{"compound": "V2TaCN2", "space_group": "Cm", "method": "DFT (LDA)", "remark": "doubtful: it includes the strain energy of another functional's geometry", "ΔEf [eV/atom]": -1.07}
{"compound": "intermetallic CaLaIn4", "space_group": "Imm2", "method": "r2SCAN+SOC", "computed electronic band gap [eV]": 0.00}
{"compound": "InCdCaNaBr6", "space_group": "R3", "method": "hybrid DFT (HSE06)", "modulus of rigidity (Hill average) [GPa]": 7.61, "Hill-averaged Young's modulus [GPa]": 20.55, "elastic stiffness c11 [GPa]": 34.47, "elastic stiffness c12 [GPa]": 20.03, "elastic stiffness c13 [GPa]": 17.60, "elastic stiffness c33 [GPa]": 29.35}
{"compound": "HgZn4STe4", "space_group": "R3m", "method": "hybrid DFT (HSE06)", "volumetric mass density [g cm⁻³]": 5.886, "mean distance to the closest neighbouring atom [Å]": 2.591, "cell length a [Å]": 4.308, "length of lattice vector c [Å]": 52.90, "average distance from the Zn site to its 4 nearest neighbors [Å]": 2.613}
{"compound": "strontium silver silicide SrAg2Si2", "space_group": "I4/mmm", "method": "MS-PBEl", "DOS near EF (about ±0.2 eV) [states/eV per atom]": 0.288}
{"compound": "copper zinc germanide CuZn2Ge", "space_group": "Pmm2", "method": "r2SCAN+SOC", "volume [Å³/atom]": 14.7}
{"compound": "intermetallic Ru2IrAg", "space_group": "Pmmm", "method": "vdW-DF3-opt2", "ΔEf [eV/atom]": 0.37}
{"compound": "TiSnPtTe6", "space_group": "P3m1", "method": "r2SCAN+D3(BJ)", "volume [Å³/atom]": 28.4}
{"compound": "intermetallic MgAgZn2", "space_group": "I4/mmm", "method": "PET-MAD-S 1.6 (machine-learned potential)", "incompressibility [GPa]": 74}
{"compound": "rubidium sodium zinc fluoride Rb2NaZnF6", "space_group": "Fm-3m", "method": "SevenNet-0 (machine-learned potential)", "frequency of the lowest Γ-point optical mode (negative values denote imaginary frequencies) [cm^-1]": 49.27}
{"compound": "AlIn3As2Sb2", "space_group": "Pmm2", "system": "+3% uniaxial strain along [010], other dimensions held", "method": "DFT (LDA)", "strain-induced change in total energy [meV/atom]": 7.584, "applied uniaxial stress (σ > 0 for tension) [GPa]": 2.730}
{"compound": "cobalt aluminum silicide Co2AlSi", "space_group": "P4/mmm", "method": "HSE12s", "magnetic moment [μ_B/atom]": 0.44}